Computed values

When trigonal Fe9NbO16 [P3m1] is calculated with r2SCANh, the highest magnetic moment on any atom is 3.91 μB, the magnetisation μ0M is 0.62 T and the E(lowest non-FM order) − E(FM) is -186 meV per magnetic atom.
When hexagonal CrO5Sr3 [P63mc] is calculated with r2SCAN+U (remark: the magnetic order is undecided), the total magnetic moment per atom is 0.22 μ_B/atom.
We ran r2SCAN+U on monoclinic CsMn3O6 [Cm] and found that its ΔHf is -1.97 eV atom⁻¹.
When trigonal BiI3Rb4Sn [P-3m1] is calculated with r2SCAN+rVV10, the ΔHf is -1.23 eV atom⁻¹.
When rhombohedral NiO6RhSr2 [R-3] is calculated with r2SCAN+U, the density is 5.98 g/cm³ and the energy above the lowest-energy combination of other phases is -10 meV/atom.
We ran GGA-PBE on tetragonal CrLaN2 [P4/mmm] and found that its shear modulus G is 114 GPa and its Young's modulus of elasticity is 283 GPa.
When tetragonal lithamide is calculated with HSE, the calculated energy gap is 4.88 eV.
We ran GGA-PBE on trigonal CMoNTa [P3m1] and found that its cell volume per atom is 10.7 Å³ per atom.